Formula; Case; Method; Remark; Result
hydroxylated (101) surface of α-cristobalite SiO2, 4.9 OH nm⁻², all single silanols; reaction Cr(CO)6 → Cr(CO)5* + CO (neutral ligand's displacement), 1.63 nm² slab cell; transition-state theory on HSE06-D3(BJ)//r2SCAN+rVV10; not checked against measurements; "log10 of the rate of crossing the barrier in s⁻¹ (from the gas at 1 Torr, per free site, 100 °C) -12.5; log10 of the rate of crossing the barrier in s⁻¹ (from the gas at 1 Torr, per free site, 200 °C) -9.4; log10 of the rate of crossing the barrier in s⁻¹ (from the gas at 1 Torr, per free site, 300 °C) -7.3; log10 of the rate of crossing the barrier in s⁻¹ (from the gas at 1 Torr, per free site, 400 °C) -5.8; log10 of the rate constant of crossing the barrier in s⁻¹ (from the adsorbed state, 100 °C) -7.9; log10 of the rate constant of crossing the barrier in s⁻¹ (from the adsorbed state, 200 °C) -3.3"
Ge(111), with one Br on each top Ge atom; etch step (*Ge)3GeBr + NH3(g) → (*Ge)3Ge(NH2) + HBr(g) (NH3 replacing Br), 1.25 nm² cell; transition-state theory on rev-vdW-DF2//r2SCAN+rVV10; "r2SCAN+rVV10 missed its lab check on barriers; a higher saddle may lie on the way; other bonds change too"; "log10 of the rate of crossing the barrier in s⁻¹ (from the gas at 1 Torr, per free site, 25 °C) -14.0; log10 of the rate of crossing the barrier in s⁻¹ (from the gas at 1 Torr, per free site, 250 °C) -7.4; log10 of the rate of crossing the barrier in s⁻¹ (from the gas at 1 Torr, per free site, 600 °C) -3.9; log10 of the rate constant of crossing the barrier in s⁻¹ (from the adsorbed state, 25 °C) -7.1"
Br-terminated Si(100)-(2×1), one Br per dimer atom; etch step (*Si)2(*SiBr)SiBr + H(g) → (*Si)(*SiBr)SiHBr + *Si• (H• breaking the Si-Si back bond), lateral cell area of 1.18 nm²; transition-state theory on RPBE//r2SCAN+rVV10; "r2SCAN+rVV10 missed its lab check on barriers; semilocal DFT tends to lower or remove radicals' barriers; the saddle may be that of another motion"; "log10 of the rate of crossing the barrier in s⁻¹ (from the gas at 1 Torr, per free site, 25 °C) 1.1; log10 of the rate of crossing the barrier in s⁻¹ (from the gas at 1 Torr, per free site, 250 °C) 2.9; log10 of the rate of crossing the barrier in s⁻¹ (from the gas at 1 Torr, per free site, 600 °C) 3.8"